Mn4AlC (#97) by r2SCAN meta-GGA (remark: without LO-TO splitting) -> highest Γ-point phonon frequency 650 cm⁻¹
K2CdCl2Br2 (#139), in the unit cell of Rb2CdCl2Br2 by WC (remark: without LO-TO splitting) -> highest Γ-point phonon frequency 241 cm⁻¹